Simulation summary

the (11-20) hexagonal WN surface (P-6m2) (thickness t = 5.7 Å) was studied in PET-OMAD-S (machine-learned potential), where its surface energy σ equals 1.82 J m-2. the (11-20) CdZn4Se3Te2 surface (R3m) (thickness t = 6.2 Å) was studied in PET-OMAD-S+D3(BJ) (machine-learned potential), where its surface energy σ equals 0.54 J m-2. the (11-20) FeCoNi surface (P3m1) (thickness t = 6.2 Å) was studied in r2SCAN (remark: doubtful: it includes the strain energy of another functional's geometry), where its surface energy σ equals 2.36 J m-2. the (11-20) Al5N2P2As surface (R3m) (thickness t = 5.4 Å) was studied in RPBE (remark: doubtful: it includes the strain energy of another functional's geometry), where its surface energy σ equals 0.54 J m-2. the (100) Pb3Se2Te surface (Immm) (thickness t = 8.9 Å) was studied in MACE-MPA-0 (machine-learned potential), where its surface energy σ equals 0.21 J m-2. the (110) Hf2CN surface (P4/mmm) (thickness t = 4.5 Å) was studied in PBEsol, where its surface energy σ equals 1.96 J m-2. Within rev-vdW-DF2, the (100) Ti2W3 surface (C2/m) (thickness t = 12.9 Å) (remark: doubtful: it includes the strain energy of another functional's geometry) is found to have a surface energy σ of 3.49 J m-2. the (001) pyrite-type NiS2 surface (thickness t = 8.3 Å) was studied in PBE (remark: doubtful: it includes the strain energy of another functional's geometry), where its surface energy σ equals 0.10 J m-2. Within PBEsol, the (0001) InCu3O2 surface (R-3m) (thickness t = 6.5 Å) is found to have a surface energy σ of 0.11 J m-2. Within SevenNet-0 (machine-learned potential), the (0001) Ti3AgS3 surface (P6_3/mmc) (thickness t = 4.5 Å) is found to have a surface energy σ of 0.51 J m-2. the (010) ordered Zr0.5Ti0.5Si surface (Pmn2_1) (thickness t = 6.8 Å) was studied in PET-OMat-S (machine-learned potential), where its surface energy σ equals 2.21 J m-2. Within PBEsol, the (101) CoNiSi4 surface (P4/mmm) (thickness t = 12.4 Å) (remark: doubtful: it includes the strain energy of another functional's geometry) is found to have a surface energy σ of 1.56 J m-2. Within PBE, the (11-20) surface of GaAlPSb (P3m1) (8.2 Å film) is found to have a surface energy σ of 0.38 J m-2. Within PBE, the (100) ordered Si1.5Ge0.5C surface (I-4m2) (thickness t = 4.9 Å) (remark: doubtful: it includes the strain energy of another functional's geometry) is found to have a surface energy σ of 1.37 J m-2. the (010) monoclinic NaOH surface (P2_1/m) (thickness t = 6.8 Å) was studied in revPBE (remark: doubtful: it includes the strain energy of another functional's geometry), where its surface energy σ equals 0.32 J m-2. Within LDA, the (100) monoclinic GaAlO3 surface (C2/m) (thickness t = 17.5 Å) (remark: doubtful: it includes the strain energy of another functional's geometry) is found to have a surface energy σ of 0.97 J m-2. The (110) surface of bcc Fe (Im-3m) (8.0 Å film) was studied in PW91, where its surface energy σ equals 2.48 J m-2. In the lab, Fe (Im-3m) shows a mean surface energy of 1.95 J/m². the (001) AuInSn surface (C2/m) (thickness t = 11.6 Å) was studied in LDA (VWN) (remark: doubtful: it includes the strain energy of another functional's geometry), where its surface energy σ equals 0.50 J m-2. the (110) ordered Cd0.5Zn0.5Te surface (I-42d) (thickness t = 8.9 Å) was studied in PBE+D4 (remark: doubtful: it includes the strain energy of another functional's geometry), where its surface energy σ equals 0.42 J m-2. Within PET-MAD-S 1.6 (machine-learned potential), a (10-11) slab of brizziite (NaSbO3) (thickness t = 13.5 Å) is found to have a surface energy σ of 1.17 J m-2. The (10-11) surface of RhCo (R-3m) (4.5 Å film) was studied in r2SCAN (remark: doubtful: it includes the strain energy of another functional's geometry), where its surface energy σ equals 2.20 J m-2. the (11-20) GaAlBAs3 surface (P3m1) (thickness t = 3.8 Å) was studied in PBE, where its surface energy σ equals 0.37 J m-2. the (001) MgSiO3 surface (C2/m) (thickness t = 11.1 Å) was studied in MACE-MPA-0 (machine-learned potential), where its surface energy σ equals 1.38 J m-2. Within PBEsol+U, the (010) Na3In2CoO6 surface (C2/m) (thickness t = 9.4 Å) (remark: doubtful: it includes the strain energy of another functional's geometry) is found to have a surface energy σ of 1.40 J m-2. the (100) Pd4ZnAl surface (Pmn2_1) (thickness t = 8.1 Å) was studied in PET-MAD-S 1.6 (machine-learned potential), where its surface energy σ equals 1.60 J m-2. the (11-20) ordered NiP0.5As0.5 surface (P-6m2) (thickness t = 8.7 Å) was studied in PBEsol, where its surface energy σ equals 1.19 J m-2. Within PBE, the (001) surface of B20 CoGe (P213) (13.9 Å film) is found to have a surface energy σ of 1.30 J m-2. the (100) LaSi2NbO8 surface (I-4m2) (thickness t = 10.4 Å) was studied in PBE, where its surface energy σ equals 0.34 J m-2. Within rev-vdW-DF2, the (10-10) α-Hf surface (thickness t = 16.4 Å) (remark: doubtful: it includes the strain energy of another functional's geometry) is found to have a surface energy σ of 2.11 J m-2. the (100) CaPd2Ge2 surface (I4/mmm) (thickness t = 4.4 Å) was studied in r2SCAN (remark: doubtful: it includes the strain energy of another functional's geometry), where its surface energy σ equals 1.03 J m-2. the (100) Mg2SnSiN4 surface (I-4) (thickness t = 9.5 Å) was studied in PET-OMat-S (machine-learned potential), where its surface energy σ equals 2.65 J m-2. Within PET-OMAD-S (machine-learned potential), the (11-20) ordered W0.5Mo0.5N surface (P3m1) (thickness t = 7.3 Å) is found to have a surface energy σ of 1.62 J m-2.